Within r2SCAN, an O atom (bonded to 2 In and 1 Zn at 1.87 to 2.08 Å) in a-InGaZnO4 at a low density of 5.53 g/cm³ (defect-free quenched configuration #6) (remark: such values missed their lab check; a learned potential made the glass) is found to have a nuclear quadrupole coupling constant C_Q of ¹⁷O of 4.54 MHz and a quadrupole asymmetry parameter η of 0.83. Within LDA, (Ca, Hf)-codoped w-GaN with Ca on 12.5% and Hf on 12.5% of cation sites (zero external stress, random alloy modelled by one Ga36Ca6Hf6N48 SQS, no domain walls) (remark: not checked against measurements) is found to have a piezoelectric stress constant e33 of 1.43 C/m2, a piezoelectric stress constant e31 of -0.51 C/m2, a piezoelectric stress constant e15 of -0.29 C/m2 and a piezoelectric stress constant e31,f of a clamped thin film of -1.17 C/m2. Within transition-state theory on optB88-vdW//r2SCAN+rVV10, the reaction H2 → H* + H* on bare (100) face of copper (in-plane cell area 1.01 nm², pressure of the gas 10 Pa) (remark: r2SCAN+rVV10 missed its lab check on barriers; assumes that the H is carried off) is found to have a log10 of the net rate per site in s⁻¹ at 150 °C, for this reaction in the absence of competing ones of -2.8, a log10 of the net rate per site in s⁻¹ at 250 °C, for this reaction in the absence of competing ones of -1.7, a log10 of the net rate per site in s⁻¹ at 350 °C, for this reaction in the absence of competing ones of -0.9 and a log10 of the net rate per site in s⁻¹ at 450 °C, for this reaction in the absence of competing ones of -0.4. The reaction O-H* + Si(nPr)Cl3 → O-SiCl3* + C3H8 (first ligand exchange) on α-cristobalite SiO2(101) surface with a single-silanol density of 4.9 nm⁻² (1.63 nm² surface cell) was studied in rev-vdW-DF2//r2SCAN+rVV10 (remark: r2SCAN+rVV10 missed its lab check on barriers), where its activation energy with respect to the adsorbed reactant equals 1.92 eV, its relative energy of the transition state (zero = separated reactants) equals 1.40 eV, its energy barrier of the reverse surface reaction, from adsorbed products equals 2.80 eV and its energetic span δE, max(Ej − Ei) with state j after state i, desorption included equals 1.92 eV. the reaction TiCpCl* → TiCl* + (Cp)* on Si-terminated C54-TiSi2(111) precovered with 8.8 Si per nm² (surface cell area 1.36 nm²) was studied in r2SCAN+rVV10//rev-vdW-DF2 (remark: the same calculation in rev-vdW-DF2 missed its lab check on clean surfaces' barriers; the saddle is mainly another motion than the bond's breaking; the clean surface's value is doubtful), where its transition-state destabilisation relative to the clean surface, both energies referenced to the gas (positive = less stable) equals -0.21 eV. Within rev-vdW-DF2, SiO adsorbate on Al3Ti(110), Al-terminated (remark: some starts fell apart, so it may be short-lived) is found to have a ΔE_ZPE,ads of 0.03 eV, a net Bader charge of the adsorbate of -2.05 e, a ΔΦ upon adsorption (1 adsorbate per 1.4 nm²) of 0.09 eV and a highest harmonic wavenumber of the adsorbate of 449 cm-1. Within HSE06 on r2SCAN geometries, a 3C-SiC crystal (F-43m) with 1.8×10²¹ tellurium atoms per cubic centimeter incorporated on 3.7% of its carbon sites (periodic neutral impurities, r2SCAN lattice of the undoped host, spin-orbit coupling neglected) (remark: not checked against measurements) is found to have an rms electron–impurity matrix element times supercell volume at momentum transfer 0.96 Å⁻¹, 0.89 eV from the band edge of 150 eV Å³. Ga on Rh's site in Rh (Fm-3m) was studied in PBEsol (remark: this method missed its lab check), where its change in defect formation energy at -1.5% volumetric strain under hydrostatic deformation equals 8 meV, its change in defect formation energy at +1.5% volumetric strain under hydrostatic deformation equals -11 meV, its strain-induced change in formation energy, (111) biaxial strain of -2% equals -9 meV, its strain-induced change in formation energy, (111) biaxial strain of +2% equals -44 meV, its ΔE^f (σ ∥ [100], ε = -1%) equals -1 meV and its ΔE^f (σ ∥ [100], ε = +1%) equals -6 meV. Within a collision-limit estimate on ωB97M-V//PBE0-D3(BJ), the gas-phase reaction AlH2(OiPr) → AlH(OiPr) + H (remark: not checked against measurements) is found to have an upper limit of log10 k∞ (k∞ in s⁻¹) at 200 °C of -23.0, an upper limit of log10 k∞ (k∞ in s⁻¹) at 300 °C of -16.1 and an upper limit of log10 k∞ (k∞ in s⁻¹) at 400 °C of -11.2. Within transition-state theory on r2SCAN+rVV10, the reaction SiH3(nBu) → C4H11Si* + H* (by C-H scission; SiH3(nBu) = butylsilane) on bare W(110) (1.13 nm² cell, gas at 10 Pa) (remark: this method missed its lab check on sticking probabilities; a lower path may exist; with estimated vibrations) is found to have a log10(A / s⁻¹) for the reaction from the adsorbed state at 250 °C of 13.2 and a log10 of the rate constant from the adsorbed state in s⁻¹ at 250 °C of 5.9. Ga on Al's site in α-Al2O3 (R-3c) (charge +1, spin 1/2, about C1 symmetry, nucleus: Al with 6 O at 1.85 to 1.97 Å, 3.33 Å from the atom with the most spin) was studied in HSE06 (remark: the isotropic part lacks core polarization), where its isotropic ²⁷Al HFCC equals -9.01 MHz and its ²⁷Al dipolar hyperfine coupling b (A∥ = a_iso + 2b) equals 0.65 MHz. Within a collision-limit estimate on CCSD(T)//PBE0-D3(BJ), the gas-phase reaction P(NMe2)2 → P(NMe2) + NMe2 (remark: not checked against measurements) is found to have an upper limit of log10 k∞ (k∞ in s⁻¹) at 200 °C of -10.3, an upper limit of log10 k∞ (k∞ in s⁻¹) at 300 °C of -5.3 and an upper limit of log10 k∞ (k∞ in s⁻¹) at 400 °C of -1.8. Within r2SCAN-D4//ωB97X-D3(BJ), dissociative electron attachment to gas-phase YCl3(NH3) yielding YCl2(NH3)⁻ + Cl (remark: not checked against measurements) is found to have a thermochemical threshold at 0 K of 4.91 eV. The reaction Si2H6 → SiH2(SiH3)* + H* (opening one of the surface's Si-Si bonds) on Cl-passivated Si(100)-2×1 with each dimer atom bonded to one Cl (1.18 nm² supercell) was studied in r2SCAN+rVV10 (remark: this method missed its lab check on barriers; a higher saddle may lie on the way), where its ΔETS (vs. separated reactants) equals 1.92 eV. Within r2SCAN+rVV10, a freestanding (112)-oriented tetragonal ZrO2 (P42/nmc) thin film with a thickness of 16 cation layers (3.6 x 3.6 x 5.2 Å reference cell for hkl, uncovered surfaces) (remark: not checked against measurements) is found to have an E_surf (mean of both faces) of 1.91 J/m2, a total energy relative to the bulk m-phase (P21/c) of 336.0 meV per cation, an E_rel of the parent crystal (reference: bulk monoclinic P21/c) of 60.9 meV per cation and a vacuum-level difference ΔE_vac between the two sides (absolute value) of 0.01 eV. The reaction MoO2Cl2 → MoO2Cl* + Cl* on Ru(0001), with a quarter layer of O in hcp hollows (2×2) (1.01 nm² cell) was studied in rev-vdW-DF2//r2SCAN+rVV10 (remark: not checked against measurements), where its reaction energy to the adsorbed products relative to the separated reactants (annealed surface) equals -2.60 eV.